Calculations on a surface Zn atom (bonded to 3 O, and to O of the adsorbate; 1.4 Å below the adsorbate-free surface's top heavy atom) beside the adsorbed product of the step O-GaEt2* + H2O → O-GaEt(OH)* + C2H6 (earlier: GaEt3 binds at O-H and loses Et as C2H6) on (0001) face of wurtzite-structure ZnO after hydroxylation, carrying 5.6 OH bridges per nm² (coverage 0.92 per nm²) with r²SCAN ΔSCF on r²SCAN+rVV10 geometries (remark: its lab check passed, but had no case like this; the slab has an unscreened polarization field; the slab's own field lowers the top's lines by roughly 0.2 eV against the substrate's; the product may have lower forms) yield a Zn 2p3/2 BE shift from the substrate signal of -0.06 eV and an initial-state component of the Zn 2p3/2 binding energy shift with respect to the substrate line of -0.22 eV. Calculations on a surface Zn atom (bonded to 3 O, and to O of the adsorbate; 1.1 Å below the adsorbate-free surface's top heavy atom) beside the adsorbed product of the step O-ZnEt* + H2O → O-Zn(OH)* + C2H6 (earlier: ZnEt2 binds at O-H and loses Et as C2H6) on amorphous InGaZnO4 with 6.9 OH per nm² (coverage 0.86 per nm²) with PBEsol ΔSCF on r²SCAN+rVV10 geometries (remark: its lab check passed, but had no case like this; one small patch, and a learned potential made the glass; the surface is metastable, as it has a lower form; the product may have lower forms) yield a Zn 2p3/2 BE shift from the substrate signal of 0.36 eV.